bare α-quartz SiO2(0001), closed by siloxane bridges, gain peak (mostly the rock of CH3 bonded to C) in the infrared difference spectrum (after less before, reacting groups only, field normal to the surface, 20 cm-1 line width) of the step Hf(NEtMe)4 → Hf(NEtMe)3* + NEtMe*, 1.4 nm² cell by r2SCAN+rVV10 (remark: not checked against measurements; the product may have lower forms) → per-cell gain in infrared absorption intensity, given as that of one equally tall line 2.6 km/mol
H-terminated Si(100)-(2×1) (one H per dimer atom), gain peak (mostly the antisymmetric C-H stretch of CH3 bonded to C) in the infrared difference spectrum (after less before, reacting groups only, field normal to the surface, 20 cm-1 line width) of the step Si-H* + Si(nPr)(OMe)3 → Si-Si(nPr)(OMe)2* + MeOH, simulation cell of 1.2 nm² by r2SCAN+rVV10 (remark: not checked against measurements; this method's intensities are noisy on Si and Ge, and weak ones by twofold or more; the product may have lower forms) → per-cell gain in infrared absorption intensity, given as that of one equally tall line 20 km/mol